Computed values

compound  symmetry  case  theory  remark  (−/0) charge transition level above the VBM [eV]
orthorhombic ordered Mg0.5Zn0.5O  No. 26  Cu_Mg defect, alloy with ordered site occupancies  G₀W₀@r2SCAN + r2SCAN relaxation energies  less sure for a partly filled d or f shell; the host's gap may be too narrow; a doubtful quasiparticle; not converged with the cell's size; not checked against measurements  5.02